[mBEEF] cubic Ti3Ge (Pm-3n, No. 223): reflectance at 589 nm = 59.03 %, refractive index at 589 nm = 2.418, extinction coefficient at 589 nm = 3.453, refractive index at 193 nm = 2.050, extinction coefficient at 193 nm = 2.494